Computed values

Formula  Symmetry  System  Method  Remark  Result  experiment
O3 Pd1 Te1  P2_1/m  2D sheet, layer number N = 1  PBEsol  -  electron affinity χ 3.52 eV  -
Cu2 Te1 Y2  P-6m2  Mn_Cu (site 2 of 2), 25% Mn doping  PBEsol+DMFT  -  long-time d-shell moment in the paramagnet (maximum over sites) 3.223 Bohr magnetons; largest equal-time local magnetic moment of any d shell 3.434 Bohr magnetons  -
Cl4 Mo1 O1 Tl1  C2  -  rVV10  without LO-TO splitting  highest phonon wavenumber at q = 0 (without LO–TO splitting) 835 cm-1  -
Ag1 La3 Mg2  P4/mmm  -  PBEsol  -  formation energy per atom -0.14 eV atom⁻¹  -
alpha-Sr2VO4  I4/mmm  (001) face, 6.3 Å thick  PBEsol  -  surface energy 0.69 J/m2  -
Co15 Mo3 Nb2 Pt3 Ta1  P1  -  PBEsol  -  average volume per atom 12.0 Å³/atom  -
In1 Mn2 Pd4 Sn1  R-3m  V_In⁰, supercell size: 32 atoms, reference: pure elements  SevenNet-0 (machine-learned potential)  -  defect formation energy 1.68 eV  -
Ba3 Mo1 O6  R-3  W_Mo (site 2 of 2), substituted fraction x = 1/4  HSE06  -  calculated largest Eg near the Fermi energy 3.858 eV; calculated highest occupied to lowest unoccupied eigenvalue gap 3.858 eV  -
ordered HfGa0.5Al1.5  R-3m  Zr_Hf, substituted fraction x = 1/8  HSE06  -  density of electronic states g(E) within roughly 0.4 eV on either side of the Fermi level 0.252 states/eV per atom  -
CaAu2Al  Pnma  (100) surface, 11.2 Å film  LDA  doubtful: it includes the strain energy of another functional's geometry  surface energy 1.51 J/m2  -
zircon-type HfSiO4  -  Mn_Hf, substituted fraction x = 1/6  HSE06  doubtful  calculated largest Eg near the Fermi energy 1.869 eV  undoped HfSiO4 (amorphous): band gap = 6.0 eV
NiAs-type PtSn  -  Si_Pt, substituted fraction x = 1/16  HSE06  -  density of electronic states g(E) within roughly 0.4 eV on either side of the Fermi level 0.337 states/eV per atom  -